Computed values

| Compound | System | Functional | Remark | Result |
|---|---|---|---|---|
| unsupported 6-cation-layer (001) slab cleaved from ferroelectric o-HfO2 (Pca21) | polar axis c, in-plane lattice relaxed, with areas as cut, with 1 × (OH⁻ added on the positive face and H⁺ added on the negative face) per 26 Å² cell | r²SCAN+rVV10 | not checked against measurements | average bond length of 2-fold coordinated O at the negative polar surface 2.00 Å; average Bader charge of O bonded to 2 cations at the negative polar face -1.25 e; average bond length of 3-fold coordinated O at the negative polar surface 2.15 Å; average Bader charge of O bonded to 3 cations at the negative polar face -1.35 e; average cation–OH bond length for 2-fold coordinated OH on the negative polar surface 2.17 Å; mean Bader charge of μ_2-OH on the face at the negative end of the polarization -0.68 e |
| unsupported 7-cation-layer (010) slab cleaved from ferroelectric o-Hf0.5Zr0.5O2 (Pca21) | adsorbate-free, polar along c, Hf and Zr ordered in alternate layers | r²SCAN+rVV10 | not checked against measurements | ⟨d_M–O⟩ for μ_2-O at the higher-E_vac surface 2.04 Å; avg. O Bader charge (bound to 2 cations, higher-E_vac face) -1.27 e; ⟨d_M–O⟩ for μ_3-O at the higher-E_vac surface 2.11 Å; avg. O Bader charge (bound to 3 cations, higher-E_vac face) -1.33 e |